Simulation summary

When Ag3Al4La2Pd3 [Amm2, no. 38] ((100) in-plane biaxial strain of -1.6%) is calculated with PET-MAD-S 1.6 (machine-learned potential), the energy relative to the unstrained cell is 4.999 meV/atom and the mean in-plane stress, positive in tension is -2.651 GPa.

We ran r²SCAN+D4 on a 2D form of In4S2SeTe and found that its theoretical smallest direct gap is 1.829 eV.

We ran PBE+D3 on Ga2PAs [P3m1] (-3% biaxial strain in the (10-10) plane) (remark: without LO-TO splitting) and found that its highest zone-center phonon frequency is 377 cm-1.

We ran PBE on Ba2HfTaO6 [P4/mmm] and found that its density of states within about 0.2 eV of the Fermi level is 0.199 states/eV per atom.